DFT results

Task: estimate the r²SCAN+U result for FeTi2O6 [P42/mnm].
Answer: magnetic moment 0.0 μ_B/atom